Computed values

[GGA-PBEsol] mu-Nb6Co7 (R-3m): net magnetic moment = 0.1 μB/atom
[HSEsol] SrCu3Ge4O12 (Im-3): net magnetic moment = 0.1 μB/atom
[BEEF-vdW] Co5Mn2 (C2/m), constrained to the Co5Pd2 lattice: net magnetic moment = 2.1 μB/atom
[r²SCAN] MnFeIr2Co2In2 (I222): net magnetic moment = 1.2 μB/atom